{"formula": "γ-Ta₂Ba₄O₉", "sg": "P6₃/m", "case": "electrons", "xc": "r²SCAN with spin–orbit coupling", "Seebeck coefficient (1e+18 cm⁻³ doping, 900 K) [uV/K]": -738, "Seebeck coefficient (1e+19 cm⁻³ doping, 900 K) [uV/K]": -539, "Seebeck coefficient (1e+20 cm⁻³ doping, 900 K) [uV/K]": -342, "Seebeck coefficient (1e+21 cm⁻³ doping, 900 K) [uV/K]": -150}